Calculated properties

With r2SCAN+rVV10, we obtain for an unsupported (010) nanosheet comprising 6 cationic layers of orthorhombic Pca21-Hf0.5Zr0.5O2 (polar along c, Hf and Zr ordered in alternate layers, after adsorption of 4 H2O on each face of the 27 Å² cell) (remark: not checked against measurements) a surface stress along the cell's 5.06 Å edge (positive if tensile) of -2.41 N/m, a surface stress perpendicular to the cell's 5.06 Å edge (positive if tensile) of -1.82 N/m and a magnitude of the shear surface stress along the cell's 5.06 Å edge of 0.12 N/m.